DFT results

N(CH3)2* on Mo(111), 1.2 nm² of surface per periodic cell / rev-vdW-DF2 / mean formation energy per adsorbate (0.8 per nm², against CH4(g), NH3(g) and H2(g)) 0.53 eV / mean formation energy per adsorbate (1.7 per nm², against CH4(g), NH3(g) and H2(g)) 0.51 eV / mean formation energy per adsorbate (2.5 per nm², against CH4(g), NH3(g) and H2(g)) 0.50 eV / mean formation energy per adsorbate (3.3 per nm², against CH4(g), NH3(g) and H2(g)) 0.58 eV / mean formation energy per adsorbate (4.2 per nm², against CH4(g), NH3(g) and H2(g)) 0.67 eV / mean formation energy per adsorbate (5.0 per nm², against CH4(g), NH3(g) and H2(g)) 0.79 eV